First-principles data

Calculations on the palladium tin phosphide Pd8SnP2 (space group C2/m, monoclinic) with r²SCAN yield a formation energy of -0.52 eV/atom. With r²SCAN, we obtain for the silver nickel chromium sulfide Ag2NiCr2S6 (space group C2/m, monoclinic) a mean Bader charge (Ag) of 0.41 e, a mean Bader charge (Ni) of 0.78 e, a mean Bader charge (Cr) of 1.40 e and a mean Bader charge (S) of -0.74 e. With r2SCAN+rVV10, we obtain for the cesium thallium copper chloride CsTlCuCl6 (space group C2, monoclinic) a hole mass (along b) of 2.1 m_e, a hole mass (at 7° from [101]) of 9.0 m_e and a hole mass (along [10−1]) of 36 m_e. Calculations on the lanthanum copper americium oxide La3Cu2AmO8 (space group P4mm, tetragonal) with r²SCAN yield a states at Fermi level with spin-orbit coupling of 0.22 per eV per atom. With r²SCAN, we obtain for the cesium palladium gold oxide Cs2PdAuO4 (space group Amm2, orthorhombic) a volume of 24.4 Å³/atom. Calculations on La4Sb2PTe (space group P2/m, monoclinic) with r2SCAN+rVV10 yield an electrons per atom (filled shells, La 5d) of 2.0, an electrons per atom (filled shells, La 4f) of 0.2, a band centre from the Fermi level (filled shells, La 4f) of -1.95 eV, an electrons per atom (filled shells, Sb 5s) of 1.5, a band centre from the Fermi level (filled shells, Sb 5s) of -8.98 eV and an electrons per atom (filled shells, Sb 5p) of 3.7. With r²SCAN, we obtain for intermetallic V2Pt9Al (space group P4/mmm, tetragonal) a theoretical band gap with spin-orbit coupling of 0.00 eV. With r2SCAN+rVV10, we obtain for the rubidium yttrium protactinium sulfide Rb3Y2PaS6 (space group C2/m, monoclinic) a formation energy of -2.01 eV/atom. With r²SCAN, we obtain for the magnesium zinc chromium nitride MgZn2CrN4 (space group Pmn2_1, orthorhombic) a mean Bader charge (Mg) of 1.71 e, a mean Bader charge (Zn) of 1.16 e, a mean Bader charge (Cr) of 1.86 e and a mean Bader charge (N) of -1.47 e. With r2SCAN+rVV10, we obtain for the sodium indium iodide Na5InI6 (space group C2/m, monoclinic) a volume of 34.4 Å³/atom. With r²SCAN, we obtain for Ca2Ir2Pt (space group Immm) a unscreened plasma energy of free electrons of 5.80 eV, a least unscreened plasma energy over polarisations of 1.56 eV, a lowest plasmon of 9.80 eV, a plasmonic quality −ε1/ε2 at 633 nm of 0.04, a sunlight absorbed by an opaque piece of 46 % and a daylight through a 10 nm film of 39 %. Calculations on HfSbH (space group P-6m2) with r²SCAN yield an electrons per atom (filled shells, H 1s) of 1.1 and a band centre from the valence band top (filled shells, H 1s) of -5.70 eV.